Calculated properties

[HSE06 on r2SCAN geometries] a-InGaZnO4 cooled at a rate of 3 × 10¹² K/s, In atom (with a share of the trapped electrons; neighbours O at 2.05, 2.20 and 2.29 Å; H at 1.79 Å; nearest metal In at 2.85 Å; 1.79 Å from the defect) at an O vacancy holding one H (charge -1; as H on metal; the missing O was bonded to 3 In; nearest metals In at 1.9 Å, In at 1.9 Å, In at 2.0 Å, Zn at 2.9 Å and Ga at 3.5 Å) (remark: such values missed their lab check, which had only other elements; a learned potential made the glass; metals trap two of the electrons, and in HSE06 such forms are almost never as stable as charge +1; includes a lasting rearrangement of the glass): ¹¹⁵In quadrupolar coupling constant C_Q = 220 MHz, quadrupole asymmetry parameter η = 0.68
[r2SCAN with semicore states] amorphous In-Ga-Zn-O (In:Ga:Zn = 4:1:1), In atom (bonded to 6 O at 2.07 to 2.30 Å), defect-free, quenched sample 4 (remark: such values missed their lab check, which had only other elements; a learned potential made the glass): ¹¹⁵In quadrupolar coupling constant C_Q = 170 MHz
[r2SCAN] amorphous In-Ga-Zn oxide (In:Ga:Zn = 3:1:2), In atom (bonded to 5 O; 3.25 Å from the defect) at interstitial H (charge -1; as a hydroxyl; nearest metals Ga at 2.4 Å, In at 2.6 Å, Zn at 2.7 Å, In at 2.7 Å and In at 2.9 Å) (remark: such values missed their lab check, which had only other elements; a learned potential made the glass; metals trap two of the electrons, and in HSE06 such forms are almost never as stable as charge +1; includes a lasting rearrangement of the glass): ¹¹⁵In quadrupolar coupling constant C_Q = 210 MHz, quadrupole asymmetry parameter η = 0.81
[r2SCAN with semicore states] amorphous In-Ga-Zn-O (In:Ga:Zn = 2:1:1), In atom (bonded to 6 O at 2.10 to 2.47 Å), defect-free, quenched sample 7 (remark: such values missed their lab check, which had only other elements; a learned potential made the glass): ¹¹⁵In quadrupolar coupling constant C_Q = 286 MHz
[r2SCAN with semicore states] amorphous In-Ga-Zn-O (In:Ga:Zn = 3:2:1), In atom (bonded to 4 O at 2.06 to 2.10 Å), defect-free, quenched sample 2 (remark: such values missed their lab check, which had only other elements; a learned potential made the glass): ¹¹⁵In quadrupolar coupling constant C_Q = 273 MHz
[LAK on r2SCAN geometries] amorphous In-Ga oxide (In:Ga = 1:1), In atom (bonded to 5 O at 2.09 to 2.17 Å), defect-free, quenched sample 1 (remark: such values missed their lab check, which had only other elements; a learned potential made the glass): ¹¹⁵In quadrupolar coupling constant C_Q = 263 MHz
[LAK on r2SCAN geometries] amorphous InZnO_x (In/Zn = 1/3), In atom (bonded to 5 O; 3.32 Å from the defect) at interstitial H (charge -1; as a hydroxyl; nearest metals Zn at 2.2 Å, Zn at 2.3 Å, Zn at 2.4 Å, Zn at 2.6 Å and In at 2.8 Å) (remark: such values missed their lab check, which had only other elements; a learned potential made the glass; it may ionize in a larger cell; metals trap two of the electrons, and in HSE06 such forms are almost never as stable as charge +1): ¹¹⁵In quadrupolar coupling constant C_Q = -99 MHz
[HSE06 on r2SCAN geometries] amorphous In-Ga-Zn oxide (In:Ga:Zn = 2:1:3), In atom (with a share of the trapped electrons; neighbours O at 2.19, 2.31, 2.38 and 2.46 Å; nearest metal Zn at 3.14 Å; 3.68 Å from the defect) at interstitial H (charge -1; as a hydroxyl; nearest metals In at 2.5 Å, Zn at 2.7 Å, In at 2.8 Å, In at 2.8 Å and In at 3.1 Å) (remark: such values missed their lab check, which had only other elements; a learned potential made the glass; it may ionize in a larger cell; metals trap two of the electrons, and in HSE06 such forms are almost never as stable as charge +1; includes a lasting rearrangement of the glass): ¹¹⁵In quadrupolar coupling constant C_Q = -172 MHz, quadrupole asymmetry parameter η = 0.80
[r2SCAN] amorphous In-Ga-Zn oxide (In:Ga:Zn = 5:1:3), In atom (bonded to 5 O; 3.89 Å from the defect) at an O vacancy (charge +2; the missing O was bonded to 4 In; nearest metals In at 2.2 Å, In at 2.4 Å, In at 2.4 Å, In at 2.4 Å and Zn at 3.6 Å) (remark: such values missed their lab check, which had only other elements; a learned potential made the glass; the sign means little, as η is near 1): ¹¹⁵In quadrupolar coupling constant C_Q = 204 MHz, quadrupole asymmetry parameter η = 0.92
[LAK on r2SCAN geometries] amorphous In-Ga-Zn-O (In:Ga:Zn = 4:2:3), In atom (bonded to 6 O; 3.06 Å from the defect) at interstitial H (charge -1; as H on metal; nearest metals In at 1.7 Å, In at 2.1 Å, Zn at 2.9 Å, Ga at 3.0 Å and In at 3.1 Å) (remark: such values missed their lab check, which had only other elements; a learned potential made the glass; usually not the lowest form at this charge): ¹¹⁵In quadrupolar coupling constant C_Q = 72 MHz
[r2SCAN] amorphous In-Ga-Zn-O (In:Ga:Zn = 5:1:6), In atom (bonded to 5 O and 1 H; to 6 O without the defect; 2.00 Å from the defect) at interstitial H (charge -1; as H on metal; nearest metals In at 1.9 Å, In at 2.0 Å, In at 2.2 Å, Zn at 2.9 Å and In at 3.5 Å) (remark: such values missed their lab check, which had only other elements; a learned potential made the glass; usually not the lowest form at this charge; includes a lasting rearrangement of the glass; the sign means little, as η is near 1): ¹¹⁵In quadrupolar coupling constant C_Q = 206 MHz, quadrupole asymmetry parameter η = 0.95
[HSE06 on r2SCAN geometries] amorphous InGaO_x (In/Ga = 2/1), In atom (bonded to 6 O; 3.53 Å from the defect) at an O vacancy holding one H (charge -1; as H on metal; the missing O was bonded to 2 In and 1 Ga; nearest metals In at 1.4 Å, In at 1.9 Å, Ga at 2.2 Å, In at 3.4 Å and In at 3.4 Å) (remark: such values missed their lab check, which had only other elements; a learned potential made the glass; metals trap two of the electrons, and in HSE06 such forms are almost never as stable as charge +1): ¹¹⁵In quadrupolar coupling constant C_Q = -94 MHz
[r2SCAN] amorphous In-Ga-Zn-O (In:Ga:Zn = 1:1:2), In atom (with a share of the trapped electrons; neighbours O at 2.11, 2.21, 2.31 and 2.52 Å; nearest metal Ga at 2.56 Å; 3.98 Å from the defect) at interstitial H (charge -1; as a hydroxyl; nearest metals Ga at 2.5 Å, In at 2.7 Å, Ga at 2.8 Å, In at 3.0 Å and Zn at 3.1 Å) (remark: such values missed their lab check, which had only other elements; a learned potential made the glass; the structure isn't a minimum in HSE06; metals trap two of the electrons, and in HSE06 such forms are almost never as stable as charge +1; includes a lasting rearrangement of the glass): ¹¹⁵In quadrupolar coupling constant C_Q = -377 MHz, quadrupole asymmetry parameter η = 0.14
[r2SCAN] amorphous In-Zn oxide (In:Zn = 5:1), In atom (bonded to 5 O; 3.94 Å from the defect) at interstitial H (charge +1; as a hydroxyl; nearest metals In at 2.4 Å, In at 2.5 Å, In at 2.6 Å, In at 2.8 Å and In at 3.3 Å) (remark: such values missed their lab check, which had only other elements; a learned potential made the glass): ¹¹⁵In quadrupolar coupling constant C_Q = 84 MHz, quadrupole asymmetry parameter η = 0.42
[HSE06 on r2SCAN geometries] amorphous In-Ga oxide (In:Ga = 3:1), In atom (bonded to 4 O at 2.02 to 2.09 Å), defect-free, quenched sample 1 (remark: such values missed their lab check, which had only other elements; a learned potential made the glass): ¹¹⁵In quadrupolar coupling constant C_Q = -310 MHz
[r2SCAN] amorphous In-Ga-Zn-O (In:Ga:Zn = 10:1:1), In atom (bonded to 6 O at 2.14 to 2.25 Å), defect-free, quenched sample 4 (remark: such values missed their lab check, which had only other elements; a learned potential made the glass): ¹¹⁵In quadrupolar coupling constant C_Q = 145 MHz, quadrupole asymmetry parameter η = 0.40